Calculated properties

| crystal | symmetry | theory | remark | highest optical phonon frequency at Γ [cm^-1] |
|---|---|---|---|---|
| AgHg2GaS4 | I-42m | DFT (LDA) | without LO-TO splitting | 340 |
| HfTiZn2 | P4mm | DFT (PBEsol) | without LO-TO splitting | 242 |